{"compound": "titanium(I) fluoride", "space_group": "No. 186", "system": "at 10 GPa", "method": "r2SCAN", "remark": "doubtful: it includes the strain energy of another functional's geometry", "ΔH relative to P42/mmc [meV atom⁻¹]": -184.4}